Calculated properties

Compound; Space group; Case; Functional; Remark; E_surf [J m-2]
MnNiTe2; P-3m1; (10-10) surface, 14.1 Å film; DFT (PBE); -; 0.4
trigonal Pd2In3; P-3m1; (0001)-oriented surface, film thickness 5.6 Å; DFT (PBE); -; 0.8
HfSiC2; R3m; (11-20) surface, 4.9 Å film; PET-MAD-S 1.6 (machine-learned potential); -; 1.9
rhombohedral ordered Hg0.5Zn0.5Se; R3m; (11-20)-oriented surface, film thickness 10.4 Å; DFT (PBEsol); -; 0.2
hexagonal BaPtSb; P-6m2; (11-20)-oriented surface, film thickness 6.9 Å; DFT (PBE); -; 0.7
rhombohedral ordered Cd0.4Zn0.6S; R3m; (11-20)-oriented surface, film thickness 4.0 Å; rev-vdW-DF2; doubtful: it includes the strain energy of another functional's geometry; 0.4
rutile HfO2; -; (100)-oriented surface, film thickness 9.7 Å; DFT (PBE); -; 1.2
orthorhombic PdNiGe2; Pmn21; (100)-oriented surface, film thickness 7.0 Å; SevenNet-l3i5 (machine-learned potential); -; 1.0
monoclinic InSc2BN4; Cm; (010)-oriented surface, film thickness 8.6 Å; DFT (PBE); doubtful: it includes the strain energy of another functional's geometry; 0.6
monoclinic CoAl7; P2/m; (110)-oriented surface, film thickness 7.2 Å; DFT-LDA; doubtful: it includes the strain energy of another functional's geometry; 1.0
cubic FeCoMn2; F-43m; (110)-oriented surface, film thickness 4.0 Å; DFT (PBE); -; 2.4
rhombohedral YAlO3; R-3c; (11-20)-oriented surface, film thickness 7.9 Å; r2SCAN meta-GGA; -; 1.5
monoclinic Cd2HgS2Se; Cm; (010)-oriented surface, film thickness 4.1 Å; DFT-LDA; -; 0.4
monoclinic YNbO4; P2/c; (001)-oriented surface, film thickness 10.5 Å; SevenNet-l3i5 (machine-learned potential); -; 0.8
ilmenite-type MgSnO3; R-3; (11-20) surface, 8.0 Å film; revPBE+D3(BJ); doubtful: it includes the strain energy of another functional's geometry; 2.0
GaAl2P2As; Imm2; (010) surface, 9.8 Å film; DFT-LDA; doubtful: it includes the strain energy of another functional's geometry; 1.0
InGaS3; Cm; (010) surface, 3.8 Å film; PET-OMAD-S (machine-learned potential); -; 0.3
chalcopyrite ZnGeAs2; I-42d; (110) surface, 8.1 Å film; PET-OMat-S (machine-learned potential); -; 0.6
orthorhombic ordered Sn0.5Si0.5O2; Cmmm; (010)-oriented surface, film thickness 9.8 Å; DFT-LDA; doubtful: it includes the strain energy of another functional's geometry; 1.6
NaTl-type LiZn; Fd-3m; (111) surface, 10.7 Å film; PET-MAD-S 1.6 (machine-learned potential); -; 0.7
trigonal In2AlP2As; P3m1; (11-20)-oriented surface, film thickness 4.2 Å; DFT (PBE); -; 0.4
orthorhombic CsCuO; Cmcm; (100)-oriented surface, film thickness 8.9 Å; PET-OMat-S (machine-learned potential); -; 0.2
rhombohedral SrZrO2; R3m; (11-20)-oriented surface, film thickness 3.6 Å; DFT (PBEsol); -; 0.5
α-quartz GeO2; P3121; (0001) surface, 11.2 Å film; PET-OMAD-S+D3(BJ) (machine-learned potential); -; 1.2